Computed values

Q: What does PBEsol on HSE06 geometries give for the Co_In defect in c-indium oxide (charge 0, spin 2, on the In site with 6 O at a mean 2.18 Å, about S6 symmetry, nucleus: In with 6 O at 2.13 to 2.23 Å, 3.31 Å from the atom with the most spin, mean of 6 alike) (remark: the isotropic part lacks core polarization)?
A: The A_iso(¹¹⁵In) is -2.09 MHz and the ¹¹⁵In dipolar hyperfine coupling T (A∥ = A_iso + 2T) is 0.77 MHz.